Calculated properties

formula & system & functional & remark & result \\
\hline
hydroxylated monoclinic HfO2(-111) slab carrying 2.3 bridging and 2.3 terminal OH groups per square nanometer & band of the skeletal bend at Hf bonded to six O (mixed with the skeletal bend at Mo bonded to five C and O; skeletal bend at Hf bonded to seven O; one mode per cell) at the reacting site after the step Mo(CO)6 → Mo(CO)5* + CO, in-plane cell area of 1.3 nm² & rev-vdW-DF2 & such values missed their lab check in r2SCAN+rVV10; the product may have lower forms; less sure, as it couples to atoms that were held & harmonic wavenumber 409 cm-1 \\
Si & substitutional nickel atom (Ni(Si)), charge -1, spin 1/2, about Cs symmetry, nucleus: Si with 4 Si at 2.36 to 2.39 Å, 3.86 Å from the atom with the most spin, mean of 2 alike & PBEsol on HSE06 geometries & not the lowest state that a search found; the ground state is unsure; the isotropic part lacks core polarization & isotropic ²⁹Si hyperfine coupling a 1.98 MHz; axial ²⁹Si hyperfine coupling b (A∥ = a + 2b) 0.38 MHz \\
6-layer WS2 with AbA BcB AbA BcB AbA BcB stacking & stacking sequence read from the bottom up, capital letters denote anions & optB86b-vdW & not checked against measurements & mean electrostatic potential at layer 2's atoms minus layer 1's (from the bottom) -48.8 mV; mean electrostatic potential at layer 3's atoms minus layer 2's (from the bottom) 56.5 mV; mean electrostatic potential at layer 4's atoms minus layer 3's (from the bottom) -56.4 mV; mean electrostatic potential at layer 5's atoms minus layer 4's (from the bottom) 56.3 mV; mean electrostatic potential at layer 6's atoms minus layer 5's (from the bottom) -64.0 mV \\
gaseous Hf(NEt2)3 & name: tris(diethylamido)hafnium & PBE0-D3(BJ)//ωB97X-D3(BJ) & not checked against measurements; more diffuse functions might bind the anion more & adiabatic electron affinity 0.01 eV; anion vertical detachment energy 0.04 eV \\
Si2N2O glass & reaction Si-O + HF → Si-F + H-O of one molecule with one Si-O bond, lowest of all such bonds tested & PBE0-D3(BJ) on r²SCAN+rVV10 geometries & barely checked against measurements; a learned potential made the glass; probably about 0.2 eV too low, to judge by coupled cluster on molecules; the molecule may have easier ways to react; the attacked bond doesn't fully break & transition-state energy (relative to the free gas and the empty glass) 0.17 eV \\
interstitial O in amorphous InGaZnO4 (cooled at 3 K/ps) & at a site where it rests at charge 0 as a peroxide ion, with O bonded to Zn at 2.05 Å, In at 2.24 Å, In at 2.26 Å, and O bonded to In at 2.13 Å, In at 2.17 Å & DD-PBE0 & a learned potential made the glass; not checked against measurements, and a related check on crystals missed; a single hole may be bound too weakly; one site in one model; includes a lasting rearrangement of the glass & transition level below conduction band (0/-1) 0.80 eV; transition level below conduction band (-1/-2) 1.88 eV; transition level above valence band (0/-1) 2.80 eV; transition level above valence band (-1/-2) 1.71 eV \\
H atom transfer from adsorbed SiH3 to the Si-terminated C54-TiSi2(111) surface, leaving SiH2* & - & optB88-vdW//rev-vdW-DF2 & the same calculation in rev-vdW-DF2 missed its lab check & activation barrier from the adsorbed reactant 0.23 eV \\
uncovered (111) face of copper & band of the skeletal bend at CH bonded to two C (mixed with the skeletal bend at C bonded to two C and N; the 3rd highest in wavenumber of 5 such; one mode per cell) at the reacting site after the step aniline → NHPh* + H* (aniline dissociates at a bond to H), in-plane cell area of 0.9 nm² & rev-vdW-DF2 & such values missed their lab check in r2SCAN+rVV10; the product may have lower forms & harmonic wavenumber 680 cm-1 \\